Relaxed structures from a DFT study of interstitial Cu at the Al core of the 90° Shockley partial in AlAs (F-43m)

They can include metastable forms and reference structures, such as a clean host or a free molecule. Learned potentials proposed many of the starting structures, and made any amorphous part.

The defect in the dipole's cell (Al288As288Cu, charge -1), relaxed in r2SCAN:
577
Lattice="19.6482 -19.728 0.0167 22.0094 19.728 -0.0284 0 0 16.0645" pbc="T T T"
Al 17.994 -12.735 0.008
As 10.981 -10.283 0.014
As 17.973 -10.271 0.009
As 24.89 -10.237 0.008
Al 20.295 -9.447 0.01
Al 27.203 -9.443 0.004
As 20.339 -6.987 0.014
As 27.228 -6.997 0.017
Al 15.716 -6.16 0.003
Al 22.659 -6.153 0.013
Al 29.537 -6.203 0.03
Al 8.605 -6.136 0.009
As 29.59 -3.757 0.036
As 8.511 -3.675 0.008
As 15.852 -3.7 0.001
As 22.785 -3.696 0.018
Al 18.218 -2.876 0.01
Al 25.108 -2.855 0.004
As 3.419 -0.419 0.041
As 18.592 -0.434 -0.002
As 25.432 -0.409 0.01
Al 7.914 0.406 0.01
Al 20.911 0.421 -0.005
As 28.191 2.835 0.011
As 35.467 2.833 0.004
As 21.195 2.874 0.008
As 14.395 3.02 -0.002
Al 23.531 3.708 0.007
Al 16.692 3.757 0.011
As 30.638 6.083 0.022
As 16.75 6.194 0.013
As 23.634 6.171 0.006
Al 32.971 6.945 -0.012
Al 19.05 7.001 0.006
Al 25.966 6.986 0.009
As 12.148 9.419 -0.005
As 19.063 9.45 0.003
As 25.996 9.453 -0.001
Al 14.452 10.219 0.023
Al 21.364 10.281 -0.005
Al 28.325 10.271 0.003
As 21.32 12.74 -0.017
As 28.295 12.741 -0.014
Al 16.718 13.484 -0.009
Al 23.625 13.565 -0.019
Al 30.594 3.578 0.058
As 14.428 12.66 0.053
Al 31.902 -3.031 0.185
Al 14.068 0.616 0.236
As 32.408 -0.621 0.652
Al 11.733 0.545 1.269
As 34.721 -0.617 1.729
Al 12.191 -6.08 1.949
As 12.257 -3.589 1.857
As 10.924 2.932 1.925
As 16.972 -16.845 2.004
Al 19.277 -16.012 2.012
As 19.166 -13.555 2.014
As 26.047 -13.502 1.994
Al 14.464 -12.773 2.013
Al 21.473 -12.729 2.016
As 14.469 -10.286 2.011
As 21.446 -10.272 2.017
As 28.332 -10.275 2.007
Al 16.805 -9.455 2.018
Al 30.649 -9.52 2.017
Al 9.823 -9.415 2.025
Al 23.752 -9.435 2.02
As 30.642 -7.093 2.021
As 16.853 -6.984 2.025
As 23.787 -6.983 2.021
As 9.839 -6.916 2.014
Al 19.193 -6.164 2.024
Al 26.099 -6.171 2.019
As 5.027 -3.67 2.017
As 19.327 -3.701 2.033
As 26.19 -3.715 2.017
Al 35.142 -3.038 1.991
Al 21.668 -2.86 2.024
Al 28.501 -2.918 2.026
Al 7.349 -2.799 2.044
Al 14.709 -2.833 1.993
As 28.766 -0.458 1.96
As 21.976 -0.408 2.03
Al 4.598 0.433 2.021
Al 17.581 0.405 2.042
Al 24.313 0.437 1.999
Al 39.354 0.432 1.972
As 4.197 2.878 1.991
As 17.77 2.865 2.018
As 24.675 2.885 2.022
Al 34.176 3.573 1.999
Al 20.077 3.704 2.021
Al 27.049 3.684 2.018
Al 6.443 3.787 1.958
Al 13.242 3.765 2.006
As 34.135 6.077 1.993
As 13.273 6.203 2.017
As 20.178 6.163 2.015
As 27.129 6.157 2.02
Al 29.481 6.947 2.031
Al 8.702 7.017 1.972
Al 15.592 6.973 2.019
Al 22.489 6.999 2.014
As 15.605 9.414 2.026
As 29.51 9.441 2.011
As 22.52 9.461 2.006
Al 17.903 10.243 2.013
Al 24.837 10.289 2.005
As 17.869 12.694 2.005
As 24.808 12.755 1.993
Al 20.157 13.542 1.995
Al 27.128 13.59 1.995
As 20.048 15.998 1.978
Al 22.329 16.847 1.976
As 22.02 19.304 1.986
Al 32.936 -6.311 2.104
As 15.307 -0.434 2.065
As 6.972 -0.348 2.125
As 31.744 2.764 2.118
As 32.892 -3.883 2.22
Al 31.026 0.386 2.399
Cu 10.141 0.997 3.174
As 11.919 -0.493 3.74
Al 35.741 0.407 3.823
Al 11.187 -2.844 3.944
As 38.132 -0.424 3.9
Al 27.699 0.407 3.946
As 20.433 -16.848 4.02
Al 22.725 -16.012 4.026
As 15.67 -13.569 4.016
As 22.619 -13.558 4.025
Al 17.994 -12.742 4.021
Al 24.911 -12.723 4.023
As 10.986 -10.279 4.029
As 17.975 -10.279 4.022
As 24.878 -10.277 4.026
Al 20.297 -9.453 4.025
Al 27.184 -9.484 4.019
Al 13.311 -9.413 4.012
As 20.342 -6.993 4.027
As 27.183 -7.05 4.027
As 13.336 -6.919 3.994
Al 29.502 -6.334 4.029
Al 22.66 -6.156 4.028
Al 15.697 -6.133 4.032
Al 8.681 -6.028 4.026
As 29.483 -3.92 4.016
As 36.288 -3.777 4.017
As 15.804 -3.663 4.046
As 22.786 -3.699 4.03
As 8.706 -3.503 4.026
Al 3.796 -2.868 4.018
Al 18.193 -2.859 4.04
Al 25.107 -2.871 4.024
As 3.461 -0.413 4.014
As 25.386 -0.416 4.018
Al 1.136 0.428 4
Al 14.185 0.408 4.05
As 28.201 2.841 4.047
As 14.328 2.868 4
As 21.202 2.878 4.034
As 35.446 2.853 3.982
As 7.48 3.098 4.028
Al 16.639 3.688 4.021
Al 23.533 3.718 4.027
Al 37.783 3.694 3.974
Al 9.804 3.794 3.989
As 16.722 6.14 4.023
As 9.844 6.236 3.981
As 23.643 6.183 4.023
Al 12.146 7.016 4.021
Al 19.029 6.97 4.022
Al 25.975 7.006 4.022
Al 32.981 6.952 4.008
As 12.146 9.447 4.025
As 19.055 9.424 4.016
As 26.018 9.481 4.013
Al 14.464 10.2 4.041
Al 21.357 10.267 4.014
Al 28.351 10.316 4.011
As 21.32 12.727 4.003
As 28.356 12.808 3.999
Al 16.723 13.497 4.016
Al 23.623 13.559 4
As 23.507 16.018 3.987
Al 18.882 16.85 3.968
As 18.57 -0.415 4.107
Al 20.905 0.425 4.066
Al 30.616 3.614 4.119
As 30.639 6.105 4.064
As 14.453 12.629 4.067
Al 31.704 -3.054 4.218
Al 7.968 0.71 4.162
As 31.18 -0.635 4.724
Al 10.521 0.602 5.51
As 28.904 -0.611 5.82
As 34.843 -0.485 5.856
Al 39.299 0.418 5.925
As 16.949 -16.854 6.014
Al 19.264 -16.025 6.027
As 19.157 -13.564 6.032
Al 14.504 -12.731 6.026
Al 21.467 -12.738 6.036
As 14.489 -10.257 6.018
As 21.439 -10.279 6.036
As 28.334 -10.262 6.032
Al 9.825 -9.412 6.037
Al 16.822 -9.444 6.03
Al 23.745 -9.445 6.033
As 16.87 -6.98 6.028
As 23.776 -6.994 6.038
As 9.838 -6.915 6.035
Al 19.207 -6.162 6.036
Al 26.09 -6.201 6.039
Al 12.192 -6.089 6.03
As 26.163 -3.752 6.04
As 5.02 -3.685 6.019
As 19.346 -3.704 6.037
As 12.259 -3.599 6.037
Al 28.479 -3.031 6.022
Al 21.689 -2.862 6.045
Al 35.129 -2.948 6.004
Al 7.337 -2.809 6.02
Al 4.522 0.435 6.037
Al 24.36 0.44 6.046
As 4.191 2.887 6.032
As 17.745 2.863 6.039
As 24.675 2.892 6.039
As 10.968 2.972 5.972
Al 13.27 3.746 6.015
Al 20.064 3.697 6.038
Al 27.033 3.702 6.034
Al 34.267 3.686 6.027
As 13.285 6.189 6.017
As 20.17 6.159 6.034
As 27.127 6.171 6.033
As 34.19 6.157 6.013
Al 8.704 7.028 6
Al 15.598 6.965 6.034
Al 22.486 6.993 6.031
Al 29.47 6.985 6.048
As 15.614 9.403 6.041
As 22.519 9.456 6.024
As 29.505 9.467 6.025
Al 17.91 10.237 6.024
Al 24.837 10.282 6.022
As 17.881 12.685 6.012
As 24.806 12.748 6.009
Al 20.16 13.554 6.006
Al 27.125 13.578 6.006
As 20.045 16.015 5.981
Al 22.329 16.859 5.989
As 22.011 19.317 5.965
As 26.044 -13.48 6.06
Al 30.647 -9.495 6.053
As 30.641 -7.063 6.059
Al 32.948 -6.308 6.083
As 32.916 -3.876 6.136
Al 14.676 -2.807 6.075
As 6.837 -0.375 6.054
As 22.038 -0.415 6.056
Al 17.398 0.416 6.104
As 31.938 2.828 6.128
Al 6.432 3.813 6.076
As 15.01 -0.359 6.208
Al 32.615 0.437 6.366
As 10.191 -0.429 7.718
Al 35.957 0.383 7.843
Al 10.842 -2.823 7.943
As 20.416 -16.853 8.041
As 15.672 -13.564 8.038
As 22.62 -13.553 8.047
Al 17.994 -12.737 8.043
As 10.987 -10.269 8.049
As 17.976 -10.271 8.043
As 24.889 -10.229 8.049
Al 13.323 -9.441 8.034
Al 20.298 -9.446 8.046
Al 27.204 -9.437 8.041
As 13.372 -6.965 8.016
As 20.346 -6.984 8.049
Al 15.722 -6.156 8.04
Al 8.608 -6.135 8.047
As 36.287 -3.802 7.993
As 8.516 -3.673 8.047
As 15.86 -3.697 8.04
Al 3.815 -2.859 8.038
As 25.573 -0.413 7.987
As 38.271 -0.436 7.961
Al 1.111 0.42 8.03
Al 27.964 0.414 7.988
As 35.463 2.823 8.018
As 7.61 2.909 8.025
As 21.199 2.876 8.048
As 28.242 2.863 8.015
As 14.404 3.016 8.038
Al 37.781 3.696 8.009
Al 9.866 3.795 7.996
Al 16.692 3.762 8.048
As 30.645 6.127 8.046
As 9.845 6.23 8.002
As 16.753 6.199 8.049
As 23.636 6.172 8.043
Al 12.154 6.999 8.029
Al 19.051 7.008 8.042
Al 25.969 6.984 8.047
Al 32.985 6.964 8.027
As 12.148 9.433 8.038
As 19.066 9.457 8.039
As 25.998 9.452 8.034
Al 14.463 10.198 8.047
Al 21.367 10.289 8.031
Al 28.325 10.275 8.039
As 21.324 12.748 8.02
As 28.297 12.745 8.022
Al 16.723 13.483 8.012
Al 23.63 13.573 8.017
As 23.516 16.033 8.002
Al 18.885 16.829 7.991
Al 22.706 -16.015 8.054
Al 24.901 -12.671 8.055
As 27.23 -6.989 8.05
Al 29.544 -6.203 8.067
Al 22.668 -6.15 8.052
As 22.808 -3.689 8.054
As 29.606 -3.745 8.063
Al 18.226 -2.872 8.052
Al 25.141 -2.858 8.056
As 3.47 -0.407 8.072
As 18.603 -0.43 8.053
Al 7.914 0.443 8.08
Al 20.929 0.422 8.054
Al 30.636 3.642 8.092
Al 23.534 3.71 8.051
As 14.446 12.628 8.064
Al 31.934 -3.03 8.195
Al 13.984 0.618 8.293
As 32.486 -0.624 8.581
Al 11.66 0.614 9.398
As 34.782 -0.63 9.72
As 12.262 -3.585 9.897
As 16.957 -16.853 10.04
Al 19.263 -16.019 10.049
As 19.162 -13.559 10.05
As 26.053 -13.508 10.037
Al 14.466 -12.775 10.049
As 14.474 -10.287 10.047
As 28.329 -10.262 10.047
Al 12.191 -6.074 9.988
Al 35.141 -3.055 10.013
Al 14.707 -2.821 10.025
Al 24.444 0.417 10.038
Al 39.304 0.418 10.005
As 4.213 2.877 10.034
As 10.962 2.931 9.974
As 24.704 2.876 10.046
Al 34.168 3.565 10.032
Al 6.468 3.776 10.014
Al 13.229 3.803 10.021
As 27.143 6.141 10.048
As 34.144 6.074 10.023
As 20.177 6.166 10.05
Al 8.701 7.031 10.011
Al 22.489 7 10.05
As 29.512 9.444 10.046
As 22.52 9.463 10.041
Al 17.904 10.259 10.047
Al 24.838 10.29 10.04
As 17.863 12.71 10.04
As 24.808 12.756 10.029
Al 20.151 13.554 10.028
Al 27.128 13.591 10.033
As 20.034 16.01 10.01
Al 22.317 16.853 10.008
As 21.993 19.308 9.999
Al 21.47 -12.728 10.053
As 21.45 -10.269 10.053
Al 16.809 -9.453 10.053
Al 30.641 -9.498 10.06
Al 9.826 -9.411 10.063
Al 23.755 -9.425 10.061
As 30.632 -7.069 10.072
As 16.862 -6.981 10.06
As 23.8 -6.972 10.059
As 9.84 -6.912 10.052
Al 32.947 -6.352 10.104
Al 19.202 -6.159 10.059
Al 26.115 -6.154 10.061
As 5.029 -3.67 10.054
As 19.348 -3.696 10.068
As 26.232 -3.698 10.064
Al 21.697 -2.854 10.064
Al 28.555 -2.895 10.088
Al 7.352 -2.795 10.088
As 15.273 -0.424 10.102
As 22.067 -0.407 10.054
As 28.868 -0.443 10.057
Al 4.632 0.431 10.079
Al 17.551 0.409 10.078
As 31.748 2.801 10.119
As 17.767 2.869 10.054
Al 20.074 3.707 10.057
Al 27.078 3.661 10.065
As 13.291 6.235 10.05
Al 15.603 6.991 10.056
Al 29.489 6.951 10.074
As 15.61 9.429 10.064
As 32.919 -3.954 10.186
As 7.014 -0.342 10.2
Al 31.157 0.391 10.338
As 11.798 -0.397 11.703
As 38.081 -0.42 11.945
Al 35.605 0.336 11.911
Al 13.311 -9.415 12.045
As 13.338 -6.919 12.027
Al 3.784 -2.873 12.05
Al 11.196 -2.769 11.962
As 3.436 -0.42 12.036
Al 1.11 0.423 12.022
As 35.407 2.808 12.02
As 14.318 2.864 12.012
As 7.553 3.02 12.038
Al 37.743 3.662 12.011
Al 9.853 3.794 11.998
As 9.851 6.236 12.006
Al 32.984 6.941 12.043
As 19.05 9.429 12.05
As 26.021 9.472 12.042
Al 21.352 10.271 12.047
Al 28.353 10.312 12.047
As 21.311 12.73 12.035
As 28.358 12.804 12.034
Al 23.615 13.558 12.032
As 23.493 16.017 12.018
Al 18.862 16.867 12.005
As 20.428 -16.849 12.052
Al 22.723 -16.013 12.058
As 15.658 -13.592 12.051
As 22.624 -13.555 12.058
Al 17.981 -12.752 12.055
Al 24.919 -12.715 12.059
As 10.989 -10.286 12.062
As 17.974 -10.285 12.056
As 24.893 -10.263 12.062
Al 20.296 -9.452 12.059
Al 27.198 -9.45 12.059
As 20.352 -6.991 12.061
As 27.216 -7.007 12.069
Al 29.523 -6.217 12.08
Al 15.698 -6.131 12.062
Al 22.671 -6.145 12.066
Al 8.68 -6.016 12.062
As 29.563 -3.787 12.104
As 36.268 -3.763 12.065
As 15.806 -3.662 12.073
As 22.818 -3.69 12.066
As 8.712 -3.494 12.065
Al 18.194 -2.857 12.066
Al 25.15 -2.853 12.083
As 32.288 -0.623 12.139
As 18.584 -0.415 12.118
As 25.514 -0.411 12.072
Al 14.092 0.394 12.07
Al 20.929 0.42 12.071
As 28.22 2.831 12.091
As 21.21 2.876 12.058
Al 16.622 3.688 12.051
Al 23.548 3.706 12.056
As 16.72 6.144 12.06
As 30.647 6.094 12.098
As 23.649 6.173 12.051
Al 12.149 7.027 12.051
Al 19.025 6.974 12.055
Al 25.982 6.995 12.05
As 12.146 9.458 12.058
Al 14.462 10.215 12.08
As 14.442 12.642 12.107
Al 16.709 13.515 12.053
Al 31.843 -2.963 12.161
Al 27.898 0.357 12.186
Al 30.619 3.595 12.156
Al 8.036 0.621 12.29
Al 10.36 0.603 13.392
As 16.935 -16.862 14.048
As 14.481 -10.271 14.048
As 5.003 -3.704 14.047
Al 39.272 0.406 13.953
As 10.969 2.93 13.981
Al 13.255 3.733 14.022
As 34.176 6.116 14.05
As 13.285 6.179 14.043
Al 8.708 7.018 14.025
Al 24.833 10.274 14.049
As 17.869 12.689 14.048
As 24.797 12.737 14.037
Al 20.149 13.556 14.039
Al 27.115 13.566 14.035
As 20.029 16.016 14.015
Al 22.314 16.857 14.021
As 21.99 19.315 13.994
Al 19.249 -16.028 14.054
As 19.154 -13.565 14.063
As 26.054 -13.512 14.078
Al 14.486 -12.751 14.057
Al 21.465 -12.734 14.064
As 21.445 -10.273 14.068
As 28.338 -10.268 14.064
Al 16.815 -9.451 14.06
Al 30.646 -9.48 14.081
Al 9.825 -9.416 14.067
Al 23.752 -9.429 14.064
As 16.866 -6.986 14.057
As 23.796 -6.976 14.073
As 30.642 -7.047 14.089
As 9.838 -6.917 14.065
Al 32.942 -6.266 14.126
Al 19.203 -6.164 14.064
Al 26.111 -6.153 14.076
Al 12.187 -6.074 14.052
As 19.343 -3.707 14.062
As 26.235 -3.706 14.09
As 12.249 -3.582 14.054
Al 21.686 -2.864 14.066
Al 35.126 -2.911 14.07
Al 7.313 -2.814 14.05
Al 14.667 -2.81 14.1
Al 28.535 -2.806 14.097
As 29.129 -0.454 14.122
As 34.869 -0.461 14.064
As 6.743 -0.412 14.111
As 22.036 -0.418 14.067
Al 4.467 0.42 14.078
Al 17.397 0.414 14.108
Al 24.364 0.426 14.056
As 4.199 2.88 14.052
As 17.741 2.862 14.064
As 24.682 2.883 14.068
Al 34.225 3.628 14.064
Al 20.063 3.692 14.061
Al 27.045 3.697 14.074
Al 6.463 3.769 14.061
As 20.17 6.155 14.061
As 27.128 6.168 14.065
Al 15.592 6.972 14.067
Al 22.486 6.987 14.057
Al 29.476 6.967 14.084
As 15.606 9.414 14.083
As 22.515 9.45 14.052
As 29.508 9.455 14.06
Al 17.904 10.242 14.057
As 32.907 -3.84 14.178
As 15.008 -0.363 14.205
As 31.896 2.756 14.166
Al 32.442 0.311 14.323
As 10.208 -0.422 15.692
Al 27.796 0.37 15.942
As 13.365 -6.967 16.038
As 36.283 -3.804 16.045
Al 10.831 -2.807 15.961
As 38.303 -0.439 16.03
Al 36.004 0.403 15.974
As 7.585 2.876 16.05
Al 37.779 3.705 16.042
Al 9.824 3.764 15.963
As 9.846 6.202 16.032
As 23.509 16.024 16.029
Al 18.883 16.825 16.038
As 20.413 -16.853 16.063
Al 22.705 -16.014 16.066
As 15.672 -13.559 16.07
As 22.619 -13.554 16.072
Al 24.904 -12.681 16.065
Al 13.315 -9.446 16.06
Al 3.805 -2.866 16.062
Al 1.084 0.418 16.058
Al 12.153 6.982 16.051
